Q: What does PBEsol give for randomly placed Al vacancies in TiAl (space group P4/mmm) (5.9 per 100 lattice sites, or 12% of the Al sites)?
A: The root-mean-square displacement of the atoms from their lattice sites is 0.08 Å and the largest principal strain against the perfect crystal at equal volume (in any cell, uncertain by up to 2 points) is 2.1 %.

Q: What does LDA give for P21/c-phase Hf0.5Zr0.5O2 with an uncompensated oxygen-vacancy concentration of 4.69% of oxygen sites (fully relaxed, single Hf16Zr16O61 SQS) (remark: not checked against measurements)?
A: The mean static permittivity (at fixed strain) is 19.3, the mean optical permittivity is 6.07, the lowest principal static permittivity (at fixed strain) is 15.8, the middle principal static permittivity (at fixed strain) is 19.7 and the highest principal static permittivity (at fixed strain) is 22.4.

Task: estimate the DLPNO-CCSD(T)/CBS//B3LYP-D4 plus ωB97M-V/SMD solvation result for cleavage of the Si–C bond in SiF3-CH3, a molecular model of low-k organosilicate glass, by the F⁻ ion in water (1 further explicit water, etchant at 1 mol/L, associative path) (remark: this method missed its lab check; with so few waters the separated reactants lie too high, so the etchant seems too reactive).
Answer: Gibbs energy barrier at 25 °C (largest rise from the reactants or any minimum reached first) 139.9 kJ/mol and log10 of the Eyring rate per bond in s⁻¹ (25 °C, 1 mol/L of etchant) -11.7

Task: estimate the transition-state theory on r2SCAN+rVV10 result for the reaction C4H7O* + H2 → butanal + H* at a full inhibitor layer of butanal (bound by butanal → C4H7O* + ½ H2; 4.0 per nm²) on W(110) (clean surface) (1.48 nm² supercell, gas pressure 10 Pa) (remark: this method missed its lab check on layers' densities and losses; a lower path may exist; the loss may only thin the layer; the saddle may be that of another motion).
Answer: log10 of the net rate per site in s⁻¹, ignoring competing reactions (150 °C) -13.0, log10 of the net rate per site in s⁻¹, ignoring competing reactions (250 °C) -8.1, log10 of the net rate per site in s⁻¹, ignoring competing reactions (350 °C) -6.3 and log10 of the net rate per site in s⁻¹, ignoring competing reactions (450 °C) -5.0

Task: estimate the B2GP-PLYP-D3(BJ)//ωB97X-D3(BJ) result for the gas-phase dissociative ionization e⁻ + CF3CH2I → CF3CH2 + I⁺ + 2 e⁻ (parent molecule: 1,1,1-trifluoro-2-iodoethane) (remark: this method's mean absolute error is over its lab check's limit).
Answer: thermochemical threshold energy at 0 K 12.51 eV

Task: estimate the r2SCAN+rVV10 result for one O2 molecule on free-standing monolayer 1H-MoS2 with one S vacancy in the upper face (in its physisorption well on the upper side) (remark: the molecule can also react with the sheet).
Answer: height of its centre of mass above the sheet's mid-plane 3.90 Å, lateral distance of its centre of mass from the defect's centre 0.35 Å, acute angle between the molecule's axis and the sheet's normal 60 degrees, Bader charge of the molecule -0.04 e, shortest distance from the molecule's O to the sheet's Mo 3.93 Å and shortest distance from the molecule's O to the sheet's S 3.49 Å

Q: What does r2SCAN+rVV10//rev-vdW-DF2 give for the reaction 1/2 [RhCl(CO)2]2(g) + 1/2 SiH4(g) → Rh(s) + 1/2 SiCl2(g) + 2 CO(g) + H2(g) (remark: this method missed its lab check, putting depositions too far uphill)?
A: The electronic reaction energy is 1.79 eV, the reaction free energy with each gas at 1 bar (200 °C) is -0.01 eV, the reaction free energy with each gas at 1 bar (300 °C) is -0.35 eV and the reaction free energy with each gas at 1 bar (400 °C) is -0.69 eV.

Q: What does LDA give for Al/F co-substituted rutile TiO2 (1 Ti-site Al and 1 O-site F per 8 f.u.) (lowest-energy arrangement considered, -2% biaxial epitaxial strain, (110) film, space group Cm, No. 8, ideal rutile axes ordered a ≤ b) (remark: not checked against measurements; undoped rutile TiO2 comes out much too soft; includes local shifts around the defects)?
A: The mean polar displacement of Ti along a is 0.024 Å, the mean polar displacement of Ti along b is 0.024 Å and the mean polar displacement of Ti along c is 0.053 Å.

Task: estimate the LAK on r2SCAN geometries result for an O atom (bonded to 1 In, 1 Ga and 1 Zn; to 2 In, 1 Ga and 1 Zn without the defect; 2.19 Å from the defect) at an O vacancy (charge +2; the missing O was bonded to 1 In, 1 Ga and 2 Zn; nearest metals Zn at 1.7 Å, In at 2.3 Å, Ga at 2.5 Å, Zn at 3.1 Å and Zn at 3.3 Å) in amorphous oxide with a metal composition of In:Ga:Zn = 1:1:2 (remark: such values missed their lab check; a learned potential made the glass; includes a lasting rearrangement of the glass).
Answer: quadrupole coupling C_Q of ¹⁷O 4.11 MHz

Task: estimate the ωB97M-V//ωB97X-D3(BJ) result for the gas-phase dissociative ionization e⁻ + AsH2(OMe) → AsH2 + OCH3⁺ (rearranged) + 2 e⁻ (remark: not checked against measurements).
Answer: thermochemical threshold energy at 0 K 9.94 eV

Task: estimate the transition-state theory on HSE06-D3(BJ)//r2SCAN+rVV10 result for the reaction O-H* + MoOF4 → O-MoOF3* + HF on Cu2O(100) with 5.6 bridging OH per nm² (a model of copper's native oxide) (1.43 nm² cell, gas at 10 Pa) (remark: not checked against measurements; its electronic state is in doubt).
Answer: Arrhenius activation energy of desorption of the gaseous product (250 °C) 0.39 eV and log10 of the rate constant of desorption of the gaseous product in s⁻¹ (250 °C) 11.8

Task: estimate the PBE0-D3(BJ)//ωB97X-D3(BJ) result for the gas-phase dissociative electron attachment e⁻ + MoCl5(NHtBu) → MoCl4(NHtBu) + Cl⁻ (remark: not checked against measurements; the neutral has a lower form).
Answer: thermochemical threshold energy at 0 K -2.31 eV

Q: What does LDA give for a (101) superlattice of rutile TiO2 and SiO2 (2 and 2 cation planes in turn, stress-free, space group P21/c, the ideal rutile cell's axes, single domain at 0 K and fixed strain) (remark: the same calculation in r2SCAN+rVV10 missed its lab check; undoped rutile TiO2 comes out much too soft)?
A: The permittivity between fields of ±1 MV/cm (normal to the layers) is 22.2, the polarization induced by 1 MV/cm (normal to the layers) is 1.87 μC/cm² and the energy density stored at 1 MV/cm (normal to the layers) is 0.94 J/cm³.

Q: What does HSE06 (relaxed in HSE06) give for one N atom replacing one O atom in amorphous In-Ga-Zn oxide (In:Ga:Zn atomic ratio 5:1:3) (O site originally coordinated by two Zn at 1.91 and 1.98 Å and two In at 2.16 and 2.23 Å) (remark: a learned potential made the glass; not checked against measurements, and a related check on crystals missed; the RPA puts such levels lower in energy; one site in one model)?
A: The transition level below conduction band (+1/-1) is 0.89 eV.

Task: estimate the r2SCAN+rVV10 result for the reaction Si-H + NH3 → Si-NH2 + H2 of one molecule with one Si-H bond in amorphous Si40C44H60 (SiC:H, [H] = 42 at.%) (at one 1.49 Å bond picked as typical, with the attacked Si bonded to 2 H and 2 C, and the leaving H to 1 Si, with the molecule beside it, before it reacts) (remark: the glass is a bond-switching model).
Answer: distance from the attacked Si to the leaving H 1.50 Å, distance from the attacked Si to the molecule's N 3.80 Å, distance from the molecule's N to the transferred H 1.02 Å and distance from the leaving H to the transferred H 2.31 Å

Q: What does r²SCAN give for Sb at the Be position in wurtzite BeO (space group P6_3mc)?
A: The distance from the Sb atom to its nearest neighbour, O (charge -3) is 2.11 Å, the displacement of the Sb atom from the lattice site (charge -3) is 0.63 Å, the distance from the Sb atom to its nearest neighbour, O (charge -4) is 2.30 Å, the displacement of the Sb atom from the lattice site (charge -4) is 0.20 Å, the distance from the Sb atom to its nearest neighbour, Be (charge -5) is 2.35 Å and the displacement of the Sb atom from the lattice site (charge -5) is 0.12 Å.

Q: What does r2SCAN+rVV10 give for MeOH adsorbed on a free monolayer of WS2 (undissociated, 0.72 molecules/nm²)?
A: The deformation energy of the surface is 0.00 eV, the deformation energy of the adsorbate is 0.00 eV, the interaction energy of the deformed adsorbate and surface is -0.23 eV, the nonlocal dispersion term of the adsorption energy is -0.14 eV, the zero-point energy change on adsorption is 0.02 eV and the highest harmonic wavenumber of the adsorbate is 3807 cm-1.

Q: What does r2SCAN with HSE06 band edges give for Fe at the C position in 4H-SiC (substitutional site 2a, coordination number 4 with Si ligands, mean bond length at the site 1.89 Å) (remark: this method missed its lab check on levels)?
A: The zero phonon line (hole capture at charge 0) is 1.73 eV, the relaxation energy (hole capture at charge 0) is 0.45 eV, the mean phonon energy (hole capture at charge 0) is 73 meV, the lower bound on the Huang Rhys factor (hole capture at charge 0) is 6.2, the classical barrier to nonradiative capture (hole capture at charge 0) is 0.90 eV and the emission width at 300 K (hole capture at charge 0) is 0.45 eV.

Task: estimate the ωB97M-V/SMD//B3LYP-D4 with no outer waters result for the aqueous conversion of [Zn(CH2N5)(H2O)5]⁺ (octahedral, singlet, ligand bound by 1 ring N) to [Zn(CH2N5)(H2O)3]⁺ (tetrahedral, singlet, ligand bound by 1 ring N) (balanced by liquid water; ligand, in any protonation state: 5-aminotetrazolate) (remark: not checked against measurements).
Answer: standard Gibbs energy change at 25 °C 21.0 kJ/mol

Q: What does transition-state theory on HSE06-D3(BJ)//r2SCAN+rVV10 with a ωB97M-V cluster correction give for the etch step (*Si)2Si(OH)2 + H2O(g) + NH3(g) → (*Si)Si(OH)3 + *SiH + NH3(g) (H2O breaking the Si-Si back bond, with NH3 as the proton's relay; once the site has reacted with 1 H2O) on Si(111) terminated with one H per outermost Si atom (cell area 1.15 nm²) (remark: r2SCAN+rVV10 missed its lab check on barriers; a higher saddle may lie on the way)?
A: The log10 of the rate constant of crossing the barrier in s⁻¹ (from the adsorbed state, 25 °C) is -6.7, the log10 of the rate constant of crossing the barrier in s⁻¹ (from the adsorbed state, 250 °C) is 1.2 and the log10 of the rate constant of crossing the barrier in s⁻¹ (from the adsorbed state, 600 °C) is 5.5.

Q: What does r2SCAN-D4//ωB97X-D3(BJ) give for dissociative electron attachment to gas-phase P(CF3)3 producing P(CF3)2⁻ and CF3 (remark: not checked against measurements)?
A: The thermochemical threshold energy at 0 K is 0.06 eV.

Task: estimate the ωB97M(2) with measured sublimation enthalpies and rev-vdW-DF2's formation energy of the solid result for the reaction Ir(C2H4)2Cp(g) + 3/2 Al(CH3)2Cl(g) → IrAl(s) + 1/2 AlCl3(g) + CpH(g) + 2 C2H4(g) + 3/2 C2H2(g) + 5/2 H2(g) (remark: the same calculation in ωB97M-V missed its lab check).
Answer: reaction enthalpy at 298 K 3.71 eV

Task: estimate the rev-vdW-DF2 result for a pseudomorphically strained Al thin film on an adsorbate-free MgO(100) substrate (remark: the same calculation in r2SCAN+rVV10 missed its lab check on wetting; a layer relaxed to another structure in this method).
Answer: energy per atom to add monolayer 3 from the unstrained bulk metal 0.05 eV

Task: estimate the transition-state theory on RPBE//r2SCAN+rVV10 result for the reaction H* + H* → H2(g) (recombinative desorption; both atoms leave one Ge atom) with both atoms from the first of two neighbouring top atoms that aren't dimerised (GeH-H and GeH-H) on H-covered Si(001)-2×1, with its top layer of Ge (surface supercell of 2.36 nm²) (remark: r2SCAN+rVV10 missed its lab check on barriers).
Answer: log10 of the rate constant of crossing the barrier in s⁻¹ (400 °C) 2.3, log10 of the rate constant of crossing the barrier in s⁻¹ (600 °C) 4.9, log10 of the rate constant of crossing the barrier in s⁻¹ (800 °C) 6.6 and log10 of the rate constant of crossing the barrier in s⁻¹ (1000 °C) 7.7